cubic CuGaSn (F-43m, No. 216) was studied in PET-OMAD-S (machine-learned potential), where its shear modulus (VRH average) equals 15.45 GPa, its Hill-averaged Young's modulus equals 43.29 GPa, its C11 equals 103.3 GPa, its C12 equals 57.80 GPa, its C44 equals 11.86 GPa and its νH equals 0.401. Within MACE-MPA-0 (machine-learned potential), tetragonal ordered Mg0.5Cd0.5Se (P-4m2, No. 115) ((001) plane strained biaxially by -1.2%) is found to have a mean atomic volume of 28.4 Å³/atom. Within GGA-PBEsol, tetragonal MgSc2GeN4 (I-42m, No. 121) (at the lattice parameters of MgSc2SiN4) is found to have an εs of 10.9. Within HSE, HfMoWC2 (R3m) is found to have an E_form of -0.20 eV/atom. monoclinic ordered Mg0.5Zn0.25Cd0.25Se (Cm, No. 8) ((010) plane strained biaxially by +1%) was studied in SOGGA, where its mean atomic volume equals 25.7 Å³/atom. Within r²SCAN, trigonal ordered Hg0.5Zn0.5S0.5Se0.5 (P3m1, No. 156) ((0001) plane strained biaxially by +3%) (remark: without LO-TO splitting) is found to have an ω_max(Γ) of 264 cm⁻¹. Within r²SCAN, rhombohedral ordered Si0.25Ge0.75 (R3m, No. 160) is found to have an E_form of 0.01 eV/atom. rhombohedral Sc2PbSnO6 (R3, No. 146) ((0001) plane strained biaxially by +2%) was studied in DD-r2SCANH, where its computed bandgap equals 4.09 eV. Within r²SCAN, triclinic ordered Mg0.5Cd0.5SiSb1.5As0.5 (P1, No. 1) is found to have a computed bandgap of 0.96 eV. rhombohedral ordered HgSe0.75Te0.25 (R3m, No. 160) was studied in Stillinger-Weber (force field) (remark: without LO-TO splitting), where its ω_max(Γ) equals 212 cm⁻¹. monoclinic ordered LaAlSe1.5S0.5 (Pm, No. 6) was studied in r²SCAN, where its E_form equals -1.55 eV/atom. orthorhombic La2B3C (Imm2, No. 44) was studied in GGA-PBEsol, where its DOS near EF (about ±0.2 eV) equals 0.378 states/eV per atom.